Calculated properties

With PBEsol, we obtain for a MoRu₂Co(112̄0) slab [P6̄m2, hexagonal] (film thickness 4.0 Å) a surface energy σ of 2.96 J/m^2. With vdW-DF-cx, we obtain for an Ir₄Ni(100) slab [I4/m, tetragonal] (film thickness 11.9 Å) (remark: doubtful: it includes the strain energy of another functional's geometry) a surface energy σ of 3.72 J/m^2. With HSE06, we obtain for an Y₂Zn₂Al(100) slab [P4/mbm, tetragonal] (film thickness 13.8 Å) (remark: doubtful: it includes the strain energy of another functional's geometry) a surface energy σ of 1.23 J/m^2. Calculations on a BaAuSbTe₃(010) slab [P2₁/m, monoclinic] (film thickness 8.9 Å) with HSE06 yield a surface energy σ of 0.21 J/m^2. Calculations on a Ru₂ZnAl₃(101) slab [P4/mmm, tetragonal] (film thickness 11.7 Å) with optB86b-vdW (remark: doubtful: it includes the strain energy of another functional's geometry) yield a surface energy σ of 2.48 J/m^2. Calculations on a Ca₃Ga₂Ge₄(010) slab [C2/m, monoclinic] (film thickness 6.1 Å) with HSE06 (remark: doubtful: it includes the strain energy of another functional's geometry) yield a surface energy σ of 0.85 J/m^2. Calculations on an ordered W₀.₁Mo₀.₉(101) slab [P4/mmm, tetragonal] (film thickness 9.2 Å) with r2SCAN+SOC (remark: doubtful: it includes the strain energy of another functional's geometry) yield a surface energy σ of 3.47 J/m^2. With r²SCAN, we obtain for a Rb₂TiBr₄I₂(010) slab [C2/m, monoclinic] (film thickness 7.5 Å) a surface energy σ of 0.08 J/m^2. With r2SCAN+D3(BJ)-ATM, we obtain for the (010) surface of GaNbO4 [P2/c] (11.1 Å film) a surface energy σ of 1.37 J/m^2. With r2SCAN+SOC, we obtain for the (10-10) surface of MgLaPd [P-62m] (6.6 Å film) (remark: doubtful: it includes the strain energy of another functional's geometry) a surface energy σ of 1.04 J/m^2. Calculations on a Hf₃RhCo₂Al₃(101̄0) slab [P6̄2m, hexagonal] (film thickness 5.9 Å) with r2SCAN+rVV10 yield a surface energy σ of 2.65 J/m^2. With HSE06, we obtain for a Mg₅AgSn₄(110) slab [P4/mmm, tetragonal] (film thickness 7.0 Å) (remark: doubtful: it includes the strain energy of another functional's geometry) a surface energy σ of 0.55 J/m^2.